First-principles data

With HSE, we obtain for O-deficient site (V_O) with added N close to the a-Al₂O₃/a-InGaZnO₄ interface (6.4 Å into the amorphous InGaZnO4 from interface 1) (remark: one site in one model; this method missed its lab check) an isotropic N-14 hyperfine coupling of the atom with the most spin (charge state +2) of 32.3 MHz.